Simulation summary

According to a mean-field microkinetic model on r2SCAN+rVV10//rev-vdW-DF2 (worse than guessing on published processes), thermal RuSi ALD with Ru(CO)5 in the first half-cycle and SiH2I2 in the second on the Ru/Si-terminated RuSi(110) substrate (CsCl structure type) (doses: 10 Pa for 2 s then 100 Pa for 10 s, with 5 s purges) (remark: this model missed its lab check; growth from the precursor alone may be false; the model has no sink for the precursor's carbon, so any that stays limits growth; some by-products' volatility is assumed; unlimited, CVD-like growth from an endless supply of gas, off the film's composition, with solid C favoured) has a net growth per cycle of ruthenium at a deposition temperature of 200 °C of 78 atoms/nm², a net growth per cycle of silicon at a deposition temperature of 200 °C of 120 atoms/nm², a net growth per cycle of ruthenium at a deposition temperature of 300 °C of 7100 atoms/nm², a net growth per cycle of silicon at a deposition temperature of 300 °C of 11000 atoms/nm², a net growth per cycle of ruthenium at a deposition temperature of 400 °C of 130000 atoms/nm² and a net growth per cycle of silicon at a deposition temperature of 400 °C of 200000 atoms/nm².